Simulation summary

When substitutional V on the Si site at the C-core 90° Shockley partial in cubic silicon carbide (SiC) (space group F-43m) (Burgers vector 1/6⟨112⟩, line along ⟨110⟩, glide plane (111), core structure: glide set, with the double-period reconstruction, one defect per 12.3 Å of line) is calculated with HSE06 on r2SCAN geometries (remark: the same calculation in r2SCAN missed its lab check in Si), the dislocation binding energy for a Fermi level 0.55 eV above the valence band maximum, positive if attractive is 0.51 eV and the dislocation binding energy for a Fermi level 2.23 eV above the valence band maximum, positive if attractive is 1.10 eV. When Sb_As at the perfect screw dislocation in cubic gallium(III) arsenide (GaAs) (space group F-43m) (Burgers vector 1/2⟨110⟩, line along ⟨110⟩, core structure: glide set, reconstructed with a double period, one defect per 16.0 Å of line) is calculated with r2SCAN meta-GGA (remark: this method missed its lab check in Si), the defect–dislocation binding energy for q = 0, positive for attraction is 0.35 eV. We ran r2SCAN meta-GGA on Mg_Si at the perfect screw dislocation in cubic silicon (Si) (space group Fd-3m) (Burgers vector 1/2⟨110⟩, line along ⟨110⟩, core structure: glide set, reconstructed with a double period, one defect per 15.4 Å of line) (remark: this method missed its lab check) and found that its dislocation binding energy for a Fermi level 0.21 eV above the valence band maximum, positive if attractive is 1.41 eV and its dislocation binding energy for a Fermi level 0.57 eV above the valence band maximum, positive if attractive is 1.19 eV. We ran r2SCAN meta-GGA on O on N's site at the threading screw (c-type) dislocation in AlN (space group P63mc) (Burgers vector [0001], line along [0001], lowest core structure found, one defect per 10.0 Å of line) (remark: this method missed its lab check in Si) and found that its defect–dislocation binding energy for q = +1, positive for attraction is 1.60 eV, its defect–dislocation binding energy for q = 0, positive for attraction is 3.55 eV and its defect–dislocation binding energy for q = -1, positive for attraction is 5.16 eV. We ran HSE06 on r2SCAN geometries on Se on Ge's site at the Lomer edge dislocation in Ge (space group Fd-3m) (Burgers vector 1/2⟨110⟩, line along ⟨110⟩, glide plane (001), core structure: 5/7 ring, one defect per 16.1 Å of line) (remark: the same calculation in r2SCAN missed its lab check in Si; may be much too strong, as the cell's other dislocations add to the shear; an electronic state is unsure; the crystal between the cell's cores is strongly sheared) and found that its defect–dislocation binding energy for q = +2, positive for attraction is 0.73 eV and its defect–dislocation binding energy for q = 0, positive for attraction is 1.44 eV. We ran HSE06 on r2SCAN geometries on tin on the indium sublattice at the In-core 90° Shockley partial dislocation in cubic indium(III) phosphide (InP) (space group F-43m) (Burgers vector 1/6⟨112⟩, line along ⟨110⟩, glide plane (111), core structure: glide set, with the double-period reconstruction, one defect per 16.7 Å of line) (remark: the same calculation in r2SCAN missed its lab check in Si; includes the potential of a charged line, which depends on the cell) and found that its dislocation binding energy for a Fermi level 0.82 eV above the valence band maximum, positive if attractive is 0.84 eV and its dislocation binding energy for a Fermi level 1.35 eV above the valence band maximum, positive if attractive is 0.84 eV.